Formula, Symmetry, Case, Theory, Remark, Result, measured
ordered ZrBr2.5Cl1.5, "P1, triclinic", -, PBE+D3(BJ), doubtful, hole effective mass (harmonic mean over directions) 1.610 m₀, -
ordered Mg0.25Cd0.5Zn0.25Te0.5Se0.5, "P1, triclinic", -, PBEsol, -, hole effective mass (harmonic mean over directions) 0.224 m₀; Hill shear modulus 16.35 GPa; E_Hill 43.97 GPa; maximum zone-centre vibrational frequency of the computational cell 282.6 cm⁻¹; energy relative to the composition-weighted average of MgCd2ZnTe4 and MgCd2ZnSe4 in their I-4 forms 8.059 meV atom⁻¹; polycrystalline Poisson's ratio ν (Hill average) 0.344, -
CdAl2S2O2, Imma, -, r2SCAN, -, hole effective mass (harmonic mean over directions) 0.569 m₀, -
ordered In0.2Ga0.8As0.4P0.6, "P1, triclinic", -, PBEsol, -, hole effective mass (harmonic mean over directions) 0.142 m₀; energy relative to the composition-weighted average of InGa4As5 and InGa4P5 in their I-4 forms 3.106 meV atom⁻¹, -
In3TlS4, "I-42m, tetragonal", -, mBJ, -, hole effective mass (harmonic mean over directions) 0.535 m₀, -
β-GaS, P63/mmc, "sheet, 2 layers", PBE+D3, doubtful, hole effective mass (harmonic mean over directions) 4.303 m₀, -
ordered AlAs0.75P0.25, "P-43m, cubic", -, PBEsol, -, hole effective mass (harmonic mean over directions) 0.256 m₀; Hill shear modulus 40.92 GPa; E_Hill 104.0 GPa; maximum zone-centre vibrational frequency of the computational cell 395.0 cm⁻¹; energy relative to the composition-weighted average of AlP and AlAs in their F-43m forms 5.043 meV atom⁻¹; polycrystalline Poisson's ratio ν (Hill average) 0.271, -
ordered In0.8Ga0.2P0.8As0.2, "Cm, monoclinic", -, PBE+D3(BJ), -, hole effective mass (harmonic mean over directions) 0.133 m₀, -
ordered ZnS0.25Se0.25Te0.5, "P3m1, trigonal", -, PBEsol, -, hole effective mass (harmonic mean over directions) 0.234 m₀; Hill shear modulus 26.12 GPa; E_Hill 68.25 GPa; elastic constant C11 94.94 GPa; elastic constant C12 42.93 GPa, -
BiSbSeTe2, "C2/m, monoclinic", "free-standing 2D crystal, 2 layers", r²SCAN+D3(BJ), -, hole effective mass (harmonic mean over directions) 0.420 m₀, -
Cd3HgSTe3, R3m, -, r2SCAN, -, hole effective mass (harmonic mean over directions) 0.177 m₀; Hill shear modulus 14.29 GPa; E_Hill 38.38 GPa; elastic constant C11 68.91 GPa; elastic constant C12 35.45 GPa; elastic constant C13 25.09 GPa, -
ordered Zn0.75Cd0.25S0.75Se0.25, "Amm2, orthorhombic", -, PBE, -, hole effective mass (harmonic mean over directions) 0.336 m₀; Hill shear modulus 25.83 GPa; E_Hill 67.80 GPa; maximum zone-centre vibrational frequency of the computational cell 295.6 cm⁻¹; energy relative to the composition-weighted average of Zn4S3Se and Cd4S3Se in their Amm2 forms 32.55 meV atom⁻¹; polycrystalline Poisson's ratio ν (Hill average) 0.313, -
InB2AlP4, Amm2, -, SCAN, -, hole effective mass (harmonic mean over directions) 0.305 m₀, -
trigonal elemental selenium, "P3_221, trigonal", -, r²SCAN+D3(BJ), doubtful: it relaxed to a cell whose proportions differ from the given one's by over 8%, hole effective mass (harmonic mean over directions) 0.388 m₀, "hole mass 1.4 m_e (trigonal, density-of-states)"
ordered Sn0.25Ge0.5Si0.25O2, "Pm, monoclinic", -, r2SCAN, -, hole effective mass (harmonic mean over directions) 1.369 m₀, -
Cd2ZnSeTe2, Imm2, -, LDA, -, hole effective mass (harmonic mean over directions) 0.100 m₀, -
PtSnS2Se2, "Pm, monoclinic", "free-standing 2D crystal, 1 layer", PBE, -, hole effective mass (harmonic mean over directions) 0.412 m₀, -
MgHgZn2S4, Pm, -, r2SCAN, -, hole effective mass (harmonic mean over directions) 0.431 m₀; energy relative to the composition-weighted average of HgZnS2 and MgZnS2 in their R3m forms 0.005 meV atom⁻¹, -
ordered Sn0.5Si0.5PbO4, "P2, monoclinic", -, LAK, doubtful, hole effective mass (harmonic mean over directions) 3.500 m₀, -
Ba4H3FCl4, "I-42m, tetragonal", -, PBE, -, hole effective mass (harmonic mean over directions) 1.532 m₀; energy relative to the composition-weighted average of BaFCl and BaHCl in their P4/nmm forms 0.014 meV atom⁻¹, -
AlScIn4N6, "Cm, monoclinic", -, PBEsol, -, hole effective mass (harmonic mean over directions) 0.392 m₀, -
ordered HfSn0.5Ge0.5O4, "Immm, orthorhombic", -, SCAN, -, hole effective mass (harmonic mean over directions) 1.697 m₀, -
Sc3GaN4, C2/m, -, LDA, -, hole effective mass (harmonic mean over directions) 0.457 m₀, -
ordered Cs2Hf0.5Zr0.5I3.5Br2.5, "P1, triclinic", -, r2SCAN, doubtful, hole effective mass (harmonic mean over directions) 0.778 m₀, -